Q: What does HSE give for BeGa<sub>2</sub>Br<sub>4</sub> (#4)?
A: The calculated least direct gap is 3.83 eV.